Simulation summary

V_O near the a-HfO2/a-Al2O3 interface, 1.9 Å into the amorphous HfO2 from interface 1 / hybrid DFT (HSE06) (remark: one site in one model; a metastable level; this method missed its lab check) / transition level above valence band of amorphous HfO2 (+1/0): 3.94 eV / transition level above valence band of amorphous HfO2 (0/-1): 4.45 eV / transition level above valence band of amorphous HfO2 (-1/-2): 4.45 eV
V_O–Cl complex near the a-HfO2/a-SiO2 interface, 0.3 Å into the amorphous HfO2 from interface 1 / hybrid DFT (HSE06) (remark: one site in one model; this method missed its lab check) / transition level above valence band of amorphous HfO2 (+1/-1): 3.87 eV
a W vacancy near the interface of amorphous HfO2 on monolayer WS2, 3.1 Å into the monolayer WS2 from interface 2, at a site bonded to 6 S / HSE06+D3(BJ) (remark: one site in one model; the carrier is trapped on other atoms nearby; this method missed its lab check) / transition level above valence band of amorphous HfO2 (-2/-3): 3.15 eV / transition level below conduction band of amorphous HfO2 (-2/-3): 2.41 eV